DFT results

* lithium triniobate in C2/c, T/K = 300: DFT-r2SCAN lattice thermal conductivity 2.6 W/(m K), isotopically pure lattice thermal conductivity 2.6 W/(m K), lattice thermal conductivity in 100 nm grains 2.2 W/(m K), lattice thermal diffusivity 0.95 mm²/s, isochoric heat capacity 2.71 MJ/(m³ K), heat capacity weighted anharmonic linewidth percent of frequency 4.4
* AgZnNi2F8 in C2/m, at 600 K: r²SCAN+U lattice thermal conductivity (a) 2.3 W/(m K), lattice thermal conductivity (b) 2.2 W/(m K), lattice thermal conductivity (c) 2.7 W/(m K)